Relaxed structures from a DFT study of the reaction B-N-H* + BCl3 → B-N-BCl2* + HCl (next cycle's ligand exchange; following N-H* + BCl3 → N-BCl2* + HCl and then N-BCl2* + NH3 → N-BCl(NH2)* + HCl and then N-BCl(NH2)* + NH3 → N-B(NH2)2* + HCl; the grafted B is bonded to one NH of the surface) on β-Si3N4(0001) with 6.0 NH2 and 6.0 NH per nm²

They can include metastable forms, forms that only their symmetry keeps from distorting, and reference structures, such as a clean host or a free molecule. Many lattices were held, and may come from another functional. Learned potentials proposed many of the starting structures, and made any amorphous part.

A slab (2 B, 3 Cl, 48 H, 71 N and 45 Si atoms), relaxed in r2SCAN+rVV10 with the first 60 atoms held:
169
Lattice="13.1581 0 0 -6.5791 11.3953 0 0 0 25" pbc="T T F"
H 10.907 0.976 6
H 6.859 1.361 6
H 1.971 1.461 6
H 4.328 4.775 6
H 0.28 5.159 6
H 8.55 5.26 6
H -2.251 8.573 6
H 6.859 8.958 6
H 1.971 9.058 6
H 4.546 1.866 6.36
H -0.657 2.727 6.36
H 9.268 3.005 6.359
H -2.033 5.664 6.36
H 5.922 6.525 6.36
H 2.69 6.803 6.359
H 4.546 9.463 6.36
H -0.657 10.323 6.36
H -3.89 10.602 6.359
N 8.772 0 7.197
Si 10.487 0.212 7.197
Si 7.731 1.378 7.197
Si 1.52 2.207 7.197
N -0.203 2.392 7.197
N 4.609 2.426 7.197
N 8.752 2.779 7.197
N 2.193 3.798 7.197
Si 3.908 4.011 7.197
Si 1.152 5.177 7.197
Si 8.099 6.006 7.197
N -1.97 6.225 7.197
N 6.376 6.19 7.197
N 2.173 6.577 7.197
N -4.386 7.597 7.197
Si -2.672 7.809 7.197
Si 7.731 8.975 7.197
Si 1.52 9.804 7.197
N -0.203 9.989 7.197
N 4.609 10.023 7.197
N -4.406 10.375 7.197
N 4.386 0 8.649
N 10.985 1.02 8.649
N 1.97 1.372 8.649
N 6.782 1.406 8.649
Si 5.059 1.591 8.649
Si -1.152 2.42 8.649
Si 9.251 3.586 8.649
N -2.193 3.798 8.649
N 4.406 4.818 8.649
N 0.203 5.205 8.649
N 8.549 5.171 8.649
Si -1.52 5.39 8.649
Si 5.427 6.218 8.649
Si 2.672 7.384 8.649
N 4.386 7.597 8.649
N -2.173 8.617 8.649
N 1.97 8.969 8.649
N 6.782 9.003 8.649
Si 5.059 9.188 8.649
Si -1.152 10.017 8.649
Si -3.908 11.183 8.649
Si 10.492 0.2 10.103
Si 7.738 1.386 10.102
Si 1.504 2.209 10.103
N -0.222 2.391 10.098
N 4.618 2.413 10.093
N 8.76 2.79 10.096
N 2.192 3.799 10.129
Si 3.914 3.998 10.103
Si 1.159 5.189 10.103
Si 8.086 6.012 10.099
N -1.96 6.211 10.096
N 6.361 6.189 10.094
N 2.181 6.591 10.094
N -4.384 7.601 10.129
Si -2.663 7.798 10.102
Si 7.739 8.989 10.102
Si 1.505 9.803 10.098
N -0.219 9.988 10.091
N 4.62 10.01 10.098
N -4.4 10.391 10.093
N 2.193 11.392 10.129
Si 9.245 3.61 11.548
Si 2.675 7.4 11.55
Si -1.168 10.011 11.548
N 4.383 0.003 11.635
N 10.981 1.002 11.56
N 1.949 1.378 11.555
N 6.797 1.412 11.554
Si 5.078 1.587 11.553
Si -1.166 2.403 11.562
N 4.412 4.796 11.557
N 0.218 5.224 11.562
N 8.542 5.188 11.553
Si -1.502 5.386 11.558
Si 5.416 6.2 11.556
N 4.392 7.597 11.646
N -2.161 8.597 11.556
N 1.949 8.971 11.556
N 6.802 9.016 11.559
Si 5.084 9.184 11.558
Si -3.914 11.203 11.553
N -2.193 3.799 11.655
N -0.157 2.414 12.941
N 4.577 2.447 12.937
N 8.715 2.748 12.925
N 6.423 6.218 12.936
N -2.013 6.251 12.943
N 2.202 6.51 12.937
N -0.161 10.042 12.924
N 4.57 10.055 12.937
N -4.401 10.328 12.933
Si 10.475 0.224 13.032
Si 7.711 1.373 13.028
Si 1.54 2.204 13.024
Si 3.906 4.013 13.028
Si 1.154 5.152 13.021
Si 8.115 6.016 13.015
Si -2.676 7.828 13.022
Si 7.731 8.967 13.026
Si 1.53 9.837 12.998
N 8.769 0.015 13.171
N 2.197 3.792 13.173
N -4.378 7.599 13.182
H 4.176 1.814 13.631
H -0.498 3.077 13.637
H -2.424 5.615 13.626
H 3.003 6.39 13.568
H 6.077 6.889 13.624
H -3.654 10.303 13.626
H -0.505 10.719 13.606
H 9.274 2.992 13.732
H 4.29 9.427 13.687
H 1.774 7.904 14.139
N 2.104 1.381 14.429
N 4.32 4.912 14.42
N 0.176 5.118 14.442
N 8.641 5.176 14.445
N -2.228 8.73 14.422
N 1.928 8.888 14.386
N 6.752 8.899 14.435
N 10.976 0.908 14.536
N 6.755 1.295 14.453
H 1.785 0.438 14.599
H 11.963 1.135 14.587
H 5.265 5.215 14.596
H -0.537 5.821 14.575
H -1.253 8.963 14.554
H 6.08 2.015 14.662
H 8.109 4.348 14.685
H 6.106 9.643 14.654
H 10.453 1.693 14.904
H 7.194 0.907 15.278
H 2.109 1.933 15.277
H 0.631 4.839 15.302
H 3.794 4.787 15.274
H 8.674 5.789 15.252
H -2.682 8.467 15.285
H 7.189 8.54 15.272
B 2.127 9.158 15.747
H 3.004 11.055 15.809
H 1.376 7.22 16.138
Cl 4.575 7.542 16.445
N 2.506 10.359 16.356
N 1.822 7.958 16.686
H 2.779 10.361 17.328
H 1.15 8.224 17.407
B 3.061 7.303 17.459
Cl 2.649 5.494 17.645
Cl 3.183 8.154 19.086

A slab (2 B, 3 Cl, 48 H, 71 N and 45 Si atoms), relaxed in r2SCAN+rVV10 with the first 60 atoms held:
169
Lattice="13.1581 0 0 -6.5791 11.3953 0 0 0 25" pbc="T T F"
H 10.907 0.976 6
H 6.859 1.361 6
H 1.971 1.461 6
H 4.328 4.775 6
H 0.28 5.159 6
H 8.55 5.26 6
H -2.251 8.573 6
H 6.859 8.958 6
H 1.971 9.058 6
H 4.546 1.866 6.36
H -0.657 2.727 6.36
H 9.268 3.005 6.359
H -2.033 5.664 6.36
H 5.922 6.525 6.36
H 2.69 6.803 6.359
H 4.546 9.463 6.36
H -0.657 10.323 6.36
H -3.89 10.602 6.359
N 8.772 0 7.197
Si 10.487 0.212 7.197
Si 7.731 1.378 7.197
Si 1.52 2.207 7.197
N -0.203 2.392 7.197
N 4.609 2.426 7.197
N 8.752 2.779 7.197
N 2.193 3.798 7.197
Si 3.908 4.011 7.197
Si 1.152 5.177 7.197
Si 8.099 6.006 7.197
N -1.97 6.225 7.197
N 6.376 6.19 7.197
N 2.173 6.577 7.197
N -4.386 7.597 7.197
Si -2.672 7.809 7.197
Si 7.731 8.975 7.197
Si 1.52 9.804 7.197
N -0.203 9.989 7.197
N 4.609 10.023 7.197
N -4.406 10.375 7.197
N 4.386 0 8.649
N 10.985 1.02 8.649
N 1.97 1.372 8.649
N 6.782 1.406 8.649
Si 5.059 1.591 8.649
Si -1.152 2.42 8.649
Si 9.251 3.586 8.649
N -2.193 3.798 8.649
N 4.406 4.818 8.649
N 0.203 5.205 8.649
N 8.549 5.171 8.649
Si -1.52 5.39 8.649
Si 5.427 6.218 8.649
Si 2.672 7.384 8.649
N 4.386 7.597 8.649
N -2.173 8.617 8.649
N 1.97 8.969 8.649
N 6.782 9.003 8.649
Si 5.059 9.188 8.649
Si -1.152 10.017 8.649
Si -3.908 11.183 8.649
Si 10.491 0.197 10.089
Si 7.734 1.386 10.105
Si 1.51 2.207 10.103
N -0.217 2.395 10.09
N 4.617 2.411 10.095
N 8.763 2.786 10.098
N 2.194 3.797 10.13
Si 3.916 3.997 10.103
Si 1.162 5.19 10.1
Si 8.085 6.008 10.104
N -1.961 6.217 10.091
N 6.359 6.186 10.096
N 2.182 6.592 10.094
N -4.387 7.597 10.127
Si -2.667 7.801 10.103
Si 7.738 8.986 10.104
Si 1.501 9.799 10.109
N -0.221 9.99 10.095
N 4.621 10.011 10.098
N -4.403 10.389 10.094
N 2.195 11.392 10.133
N 10.995 1.01 11.543
Si -1.166 2.43 11.536
N 4.376 -0.001 11.642
N 1.932 1.368 11.56
N 6.793 1.412 11.559
Si 5.072 1.582 11.558
Si 9.246 3.609 11.551
N -2.193 3.812 11.633
N 4.41 4.794 11.559
N 0.217 5.217 11.552
N 8.533 5.179 11.559
Si -1.501 5.399 11.55
Si 5.415 6.199 11.559
Si 2.669 7.405 11.555
N 4.388 7.595 11.646
N -2.171 8.599 11.556
N 1.944 8.973 11.566
N 6.798 9.011 11.56
Si 5.084 9.176 11.555
Si -1.169 10.007 11.558
Si -3.921 11.192 11.56
Si 10.434 0.194 12.948
N 4.552 2.442 12.938
N -0.179 2.458 12.946
N 8.766 2.711 12.922
N 6.416 6.204 12.943
N -2.013 6.257 12.933
N 2.198 6.5 12.925
N -0.165 10.024 12.933
N 4.571 10.054 12.937
N -4.418 10.319 12.941
Si 7.707 1.373 13.035
Si 1.532 2.2 13.027
Si 3.892 4.016 13.022
Si 1.151 5.16 13.013
Si 8.11 6.009 13.026
Si -2.681 7.831 13.028
Si 7.717 8.953 13.038
Si 1.519 9.789 13.053
N 8.759 0.003 13.174
N 2.184 3.787 13.172
N -4.383 7.591 13.174
H -0.429 3.262 13.537
H 4.145 1.808 13.627
H -2.371 5.616 13.639
H 2.966 6.43 13.597
H 6.08 6.888 13.625
H -3.672 10.298 13.638
H 4.227 9.424 13.66
H -0.53 10.646 13.654
H 9.153 3.094 13.777
H 11.989 1.552 14.04
H 1.79 7.93 14.325
N 11.148 1.024 14.386
N 6.739 1.342 14.447
N 2.054 1.365 14.434
N 4.312 4.919 14.432
N 0.14 5.081 14.409
N -2.245 8.721 14.432
N 6.732 8.84 14.442
N 1.984 8.919 14.44
N 8.632 5.164 14.45
H 1.737 0.415 14.575
H 6.036 2.059 14.556
H 5.285 5.157 14.569
H -0.496 5.85 14.574
H -1.269 8.899 14.625
H 6.107 9.578 14.735
H 8.064 4.392 14.778
H 10.541 1.652 14.927
H 11.483 0.354 15.115
H 8.832 5.772 15.235
H 7.194 1.132 15.328
H 1.988 1.893 15.295
H 3.899 4.573 15.289
H 0.615 4.821 15.264
H -2.75 8.493 15.278
H 7.194 8.459 15.257
H 2.287 11.268 15.429
B 2.575 9.26 15.727
N 2.698 10.635 16.096
H 3.077 7.257 16.284
N 3.051 8.222 16.562
Cl 5.381 11.033 16.988
Cl 9.665 1.775 17.072
B 3.396 11.278 17.203
H 3.4 8.403 17.489
Cl 3.025 10.685 18.892

A slab (2 B, 3 Cl, 48 H, 71 N and 45 Si atoms), relaxed in r2SCAN+rVV10 with the first 60 atoms held:
169
Lattice="13.1581 0 0 -6.5791 11.3953 0 0 0 25" pbc="T T F"
H 10.907 0.976 6
H 6.859 1.361 6
H 1.971 1.461 6
H 4.328 4.775 6
H 0.28 5.159 6
H 8.55 5.26 6
H -2.251 8.573 6
H 6.859 8.958 6
H 1.971 9.058 6
H 4.546 1.866 6.36
H -0.657 2.727 6.36
H 9.268 3.005 6.359
H -2.033 5.664 6.36
H 5.922 6.525 6.36
H 2.69 6.803 6.359
H 4.546 9.463 6.36
H -0.657 10.323 6.36
H -3.89 10.602 6.359
N 8.772 0 7.197
Si 10.487 0.212 7.197
Si 7.731 1.378 7.197
Si 1.52 2.207 7.197
N -0.203 2.392 7.197
N 4.609 2.426 7.197
N 8.752 2.779 7.197
N 2.193 3.798 7.197
Si 3.908 4.011 7.197
Si 1.152 5.177 7.197
Si 8.099 6.006 7.197
N -1.97 6.225 7.197
N 6.376 6.19 7.197
N 2.173 6.577 7.197
N -4.386 7.597 7.197
Si -2.672 7.809 7.197
Si 7.731 8.975 7.197
Si 1.52 9.804 7.197
N -0.203 9.989 7.197
N 4.609 10.023 7.197
N -4.406 10.375 7.197
N 4.386 0 8.649
N 10.985 1.02 8.649
N 1.97 1.372 8.649
N 6.782 1.406 8.649
Si 5.059 1.591 8.649
Si -1.152 2.42 8.649
Si 9.251 3.586 8.649
N -2.193 3.798 8.649
N 4.406 4.818 8.649
N 0.203 5.205 8.649
N 8.549 5.171 8.649
Si -1.52 5.39 8.649
Si 5.427 6.218 8.649
Si 2.672 7.384 8.649
N 4.386 7.597 8.649
N -2.173 8.617 8.649
N 1.97 8.969 8.649
N 6.782 9.003 8.649
Si 5.059 9.188 8.649
Si -1.152 10.017 8.649
Si -3.908 11.183 8.649
Si 10.492 0.201 10.103
Si 7.737 1.389 10.104
Si 1.504 2.207 10.103
N -0.222 2.391 10.095
N 4.619 2.413 10.093
N 8.76 2.79 10.095
N 2.192 3.798 10.132
Si 3.913 3.997 10.101
Si 1.158 5.189 10.102
Si 8.087 6.009 10.102
N -1.962 6.212 10.094
N 6.362 6.189 10.093
N 2.18 6.593 10.094
N -4.384 7.598 10.129
Si -2.663 7.799 10.104
Si 7.741 8.987 10.1
Si 1.503 9.801 10.105
N -0.22 9.987 10.095
N 4.617 10.011 10.093
N -4.4 10.389 10.093
N 2.192 11.392 10.141
Si 5.082 9.182 11.546
N 4.383 0 11.639
N 10.983 1.004 11.558
N 1.945 1.373 11.556
N 6.797 1.418 11.557
Si 5.075 1.584 11.553
Si -1.167 2.409 11.556
Si 9.246 3.606 11.551
N -2.194 3.801 11.648
N 4.41 4.801 11.555
N 0.215 5.224 11.556
N 8.534 5.179 11.555
Si -1.506 5.389 11.556
Si 5.419 6.204 11.554
Si 2.673 7.4 11.552
N 4.39 7.597 11.645
N -2.166 8.598 11.559
N 1.948 8.972 11.567
N 6.799 9.011 11.554
Si -1.167 10.007 11.556
Si -3.915 11.198 11.556
N -0.158 2.432 12.936
N 4.542 2.446 12.926
N 8.744 2.725 12.925
N 6.421 6.216 12.938
N -2.018 6.253 12.938
N 2.2 6.501 12.933
N -0.16 10.034 12.933
N 4.564 10.057 12.915
N -4.405 10.321 12.937
Si 10.485 0.231 13.031
Si 7.704 1.373 13.036
Si 1.535 2.205 13.021
Si 3.893 4.019 13.013
Si 1.143 5.154 13.017
Si 8.117 6.007 13.023
Si -2.678 7.829 13.03
Si 7.725 8.959 13.022
Si 1.524 9.815 13.027
N 8.771 0.009 13.231
N 2.19 3.795 13.179
N -4.385 7.595 13.185
H 4.116 1.811 13.604
H -0.483 3.13 13.608
H -2.417 5.617 13.627
H 2.989 6.39 13.576
H 6.079 6.895 13.619
H -3.646 10.275 13.619
H -0.51 10.692 13.632
H 9.379 2.875 13.7
H 4.304 9.42 13.661
H 1.8 7.891 14.212
N 6.681 1.331 14.404
N 2.097 1.375 14.422
N 4.332 4.922 14.424
N 0.142 5.098 14.42
N 8.659 5.171 14.437
N -2.242 8.729 14.43
N 1.953 8.881 14.421
N 6.716 8.901 14.424
N 11.05 0.923 14.504
H 11.991 1.298 14.461
H 5.974 2.049 14.471
H 5.315 5.136 14.538
H 1.805 0.418 14.563
H -0.523 5.846 14.563
H -1.27 8.948 14.604
H 6.137 9.707 14.618
H 8.222 4.287 14.664
H 10.463 1.526 15.068
H 7.076 1.13 15.315
H 2.065 1.904 15.284
H 3.952 4.533 15.279
H 0.617 4.856 15.28
H 8.71 5.753 15.264
H -2.717 8.475 15.285
H 7.184 8.59 15.266
H 2.339 11.146 15.277
B 2.468 9.137 15.706
N 2.672 10.606 16.091
H 3.67 10.842 16.118
H 2.816 7.184 16.434
N 2.887 8.17 16.622
Cl 8.762 1.661 17.248
Cl 0.216 10.706 17.347
B 1.994 11.191 17.382
H 3.112 8.405 17.576
Cl 2.876 10.57 18.872

A slab (2 B, 2 Cl, 47 H, 71 N and 45 Si atoms), relaxed in r2SCAN+rVV10 with the first 60 atoms held:
167
Lattice="13.1581 0 0 -6.5791 11.3953 0 0 0 25" pbc="T T F"
H 10.907 0.976 6
H 6.859 1.361 6
H 1.971 1.461 6
H 4.328 4.775 6
H 0.28 5.159 6
H 8.55 5.26 6
H -2.251 8.573 6
H 6.859 8.958 6
H 1.971 9.058 6
H 4.546 1.866 6.36
H -0.657 2.727 6.36
H 9.268 3.005 6.359
H -2.033 5.664 6.36
H 5.922 6.525 6.36
H 2.69 6.803 6.359
H 4.546 9.463 6.36
H -0.657 10.323 6.36
H -3.89 10.602 6.359
N 8.772 0 7.197
Si 10.487 0.212 7.197
Si 7.731 1.378 7.197
Si 1.52 2.207 7.197
N -0.203 2.392 7.197
N 4.609 2.426 7.197
N 8.752 2.779 7.197
N 2.193 3.798 7.197
Si 3.908 4.011 7.197
Si 1.152 5.177 7.197
Si 8.099 6.006 7.197
N -1.97 6.225 7.197
N 6.376 6.19 7.197
N 2.173 6.577 7.197
N -4.386 7.597 7.197
Si -2.672 7.809 7.197
Si 7.731 8.975 7.197
Si 1.52 9.804 7.197
N -0.203 9.989 7.197
N 4.609 10.023 7.197
N -4.406 10.375 7.197
N 4.386 0 8.649
N 10.985 1.02 8.649
N 1.97 1.372 8.649
N 6.782 1.406 8.649
Si 5.059 1.591 8.649
Si -1.152 2.42 8.649
Si 9.251 3.586 8.649
N -2.193 3.798 8.649
N 4.406 4.818 8.649
N 0.203 5.205 8.649
N 8.549 5.171 8.649
Si -1.52 5.39 8.649
Si 5.427 6.218 8.649
Si 2.672 7.384 8.649
N 4.386 7.597 8.649
N -2.173 8.617 8.649
N 1.97 8.969 8.649
N 6.782 9.003 8.649
Si 5.059 9.188 8.649
Si -1.152 10.017 8.649
Si -3.908 11.183 8.649
Si 10.491 0.201 10.102
Si 7.738 1.389 10.104
Si 1.504 2.207 10.102
N -0.219 2.391 10.094
N 4.618 2.413 10.095
N 8.759 2.791 10.094
N 2.193 3.799 10.134
Si 3.915 3.998 10.101
Si 1.158 5.189 10.101
Si 8.087 6.005 10.104
N -1.962 6.212 10.093
N 6.361 6.189 10.094
N 2.182 6.59 10.091
N -4.384 7.595 10.131
Si -2.664 7.798 10.103
Si 7.741 8.985 10.1
Si 1.503 9.801 10.107
N -0.22 9.989 10.095
N 4.616 10.01 10.094
N -4.398 10.388 10.093
N 2.191 11.392 10.135
Si 2.671 7.402 11.546
N 4.385 0.002 11.642
N 10.988 1.001 11.556
N 1.948 1.373 11.554
N 6.796 1.423 11.561
Si 5.077 1.585 11.556
Si -1.166 2.407 11.554
Si 9.247 3.6 11.557
N -2.193 3.799 11.642
N 4.415 4.798 11.556
N 0.213 5.222 11.553
N 8.526 5.171 11.559
Si -1.508 5.386 11.555
Si 5.42 6.206 11.556
N 4.389 7.597 11.647
N -2.168 8.6 11.557
N 1.94 8.966 11.567
N 6.799 9.013 11.554
Si 5.082 9.184 11.55
Si -1.165 10.007 11.557
Si -3.912 11.198 11.553
N -0.161 2.426 12.934
N 4.555 2.444 12.942
N 8.769 2.716 12.937
N -2.021 6.25 12.936
N 6.421 6.225 12.941
N 2.208 6.489 12.922
N -0.163 10.03 12.937
N 4.576 10.056 12.927
N -4.399 10.323 12.935
Si 10.481 0.23 13.025
Si 7.729 1.362 13.023
Si 1.531 2.201 13.019
Si 3.893 4.015 13.011
Si 1.141 5.148 13.012
Si 8.117 6.007 13.024
Si -2.681 7.824 13.022
Si 7.728 8.963 13.017
Si 1.526 9.812 13.037
N 2.191 3.789 13.178
N 8.77 7.597 13.18
N 2.196 11.391 13.19
H 3.017 6.34 13.531
H 4.108 1.809 13.608
H 9.527 2.666 13.62
H -0.499 3.105 13.618
H -2.437 5.618 13.622
H 6.086 6.908 13.622
H -3.64 10.274 13.616
H -0.515 10.684 13.638
H 4.296 9.416 13.663
H 1.913 7.886 14.147
N 10.932 1.12 14.432
N 6.719 1.323 14.427
N 2.096 1.371 14.422
N 4.319 4.943 14.417
N 0.146 5.101 14.419
N 8.677 5.173 14.428
N -2.239 8.723 14.428
N 1.979 8.874 14.411
N 6.737 8.916 14.435
H 11.914 1.35 14.516
H 6.014 2.049 14.47
H 8.376 4.215 14.546
H 5.302 5.161 14.532
H -0.522 5.85 14.545
H 1.798 0.414 14.551
H -1.257 8.911 14.578
H 6.156 9.725 14.617
H 10.591 0.669 15.276
H 7.229 1.282 15.301
H 2.025 1.899 15.282
H 3.945 4.56 15.278
H 0.639 4.9 15.279
H 8.582 5.697 15.289
H -2.688 8.414 15.28
H 7.244 8.651 15.272
H 3.562 7.182 15.533
B 2.74 9.124 15.588
H 1.985 11.032 16.004
N 3.649 8.051 16.056
N 2.68 10.357 16.271
B 4.761 8.048 16.885
Cl 5.742 6.576 17.088
H 3.157 10.547 17.134
Cl 5.315 9.464 17.8

A slab (2 B, 2 Cl, 47 H, 71 N and 45 Si atoms), relaxed in r2SCAN+rVV10 with the first 60 atoms held:
167
Lattice="13.1581 0 0 -6.5791 11.3953 0 0 0 25" pbc="T T F"
H 10.907 0.976 6
H 6.859 1.361 6
H 1.971 1.461 6
H 4.328 4.775 6
H 0.28 5.159 6
H 8.55 5.26 6
H -2.251 8.573 6
H 6.859 8.958 6
H 1.971 9.058 6
H 4.546 1.866 6.36
H -0.657 2.727 6.36
H 9.268 3.005 6.359
H -2.033 5.664 6.36
H 5.922 6.525 6.36
H 2.69 6.803 6.359
H 4.546 9.463 6.36
H -0.657 10.323 6.36
H -3.89 10.602 6.359
N 8.772 0 7.197
Si 10.487 0.212 7.197
Si 7.731 1.378 7.197
Si 1.52 2.207 7.197
N -0.203 2.392 7.197
N 4.609 2.426 7.197
N 8.752 2.779 7.197
N 2.193 3.798 7.197
Si 3.908 4.011 7.197
Si 1.152 5.177 7.197
Si 8.099 6.006 7.197
N -1.97 6.225 7.197
N 6.376 6.19 7.197
N 2.173 6.577 7.197
N -4.386 7.597 7.197
Si -2.672 7.809 7.197
Si 7.731 8.975 7.197
Si 1.52 9.804 7.197
N -0.203 9.989 7.197
N 4.609 10.023 7.197
N -4.406 10.375 7.197
N 4.386 0 8.649
N 10.985 1.02 8.649
N 1.97 1.372 8.649
N 6.782 1.406 8.649
Si 5.059 1.591 8.649
Si -1.152 2.42 8.649
Si 9.251 3.586 8.649
N -2.193 3.798 8.649
N 4.406 4.818 8.649
N 0.203 5.205 8.649
N 8.549 5.171 8.649
Si -1.52 5.39 8.649
Si 5.427 6.218 8.649
Si 2.672 7.384 8.649
N 4.386 7.597 8.649
N -2.173 8.617 8.649
N 1.97 8.969 8.649
N 6.782 9.003 8.649
Si 5.059 9.188 8.649
Si -1.152 10.017 8.649
Si -3.908 11.183 8.649
Si 10.492 0.201 10.101
Si 7.737 1.387 10.102
Si 1.505 2.208 10.103
N -0.221 2.391 10.096
N 4.619 2.413 10.095
N 8.759 2.791 10.094
N 2.193 3.798 10.131
Si 3.915 3.997 10.102
Si 1.16 5.189 10.102
Si 8.086 6.01 10.099
N -1.96 6.211 10.096
N 6.361 6.189 10.094
N 2.179 6.594 10.095
N -4.384 7.598 10.128
Si -2.663 7.797 10.102
Si 7.74 8.987 10.101
Si 1.506 9.803 10.104
N -0.219 9.988 10.092
N 4.619 10.011 10.096
N -4.4 10.389 10.093
N 2.193 11.394 10.131
Si 9.245 3.606 11.547
Si -1.166 10.009 11.549
N 4.382 0.001 11.64
N 10.982 1.005 11.556
N 1.948 1.374 11.555
N 6.798 1.416 11.557
Si 5.078 1.585 11.556
Si -1.165 2.406 11.558
N 4.413 4.798 11.555
N 0.216 5.213 11.557
N 8.538 5.181 11.552
Si -1.503 5.386 11.558
Si 5.416 6.203 11.555
Si 2.669 7.405 11.556
N 4.388 7.597 11.649
N -2.166 8.599 11.556
N 1.951 8.979 11.564
N 6.8 9.008 11.555
Si 5.081 9.181 11.552
Si -3.915 11.198 11.555
N 10.963 3.798 11.655
N -0.158 2.419 12.942
N 4.57 2.448 12.937
N 8.73 2.734 12.926
N 6.423 6.213 12.935
N -2.012 6.253 12.942
N 2.184 6.502 12.924
N -0.16 10.036 12.923
N 4.579 10.063 12.924
N -4.409 10.324 12.937
Si 10.478 0.226 13.024
Si 7.716 1.361 13.028
Si 1.54 2.201 13.023
Si 3.904 4.019 13.02
Si 1.151 5.146 13.016
Si 8.117 6.01 13.015
Si -2.677 7.828 13.022
Si 7.724 8.96 13.024
Si 1.53 9.825 13.03
N 8.777 0.007 13.192
N 2.198 3.788 13.18
N -4.382 7.595 13.184
H 4.156 1.815 13.623
H -0.481 3.119 13.613
H -2.428 5.618 13.624
H 2.927 6.467 13.624
H 6.074 6.881 13.624
H -3.657 10.289 13.625
H -0.518 10.686 13.622
H 9.399 2.858 13.677
H 4.38 9.451 13.709
H 1.454 7.952 14.201
N 6.742 1.298 14.442
N 2.103 1.375 14.429
N 4.345 4.913 14.428
N 0.165 5.092 14.433
N 8.658 5.17 14.435
N -2.234 8.73 14.424
N 1.844 8.869 14.426
N 6.733 8.88 14.433
N 10.989 0.936 14.511
H 11.923 1.326 14.529
H 1.787 0.427 14.584
H 6.062 2.021 14.625
H 8.213 4.281 14.623
H 5.327 5.117 14.561
H -0.534 5.807 14.58
H -1.256 8.939 14.574
H 6.117 9.643 14.676
H 10.349 1.511 15.039
H 7.174 0.937 15.282
H 2.078 1.921 15.28
H 3.928 4.56 15.282
H 0.627 4.81 15.287
H 8.637 5.75 15.265
H -2.691 8.448 15.281
H 7.173 8.496 15.257
B 2.663 8.771 15.586
H 3.766 10.624 15.597
H 1.639 7.021 16.115
N 3.558 9.744 16.057
N 2.515 7.487 16.325
H 4.098 9.588 16.891
B 3.382 6.686 17.042
Cl 5.044 7.134 17.452
Cl 2.827 5.082 17.609
